r2SCAN run on CsNaGa2H8 [R-3, rhombohedral] finished: shear modulus = 6 GPa, E = 15 GPa
r2SCAN+U run on double perovskite LiLa2MoO6 finished: maximum local moment m_max = 0.51 μB, spontaneous magnetization = 0.09 T, energy gain of the FM state over the most stable alternative spin configuration = 1 meV per magnetic atom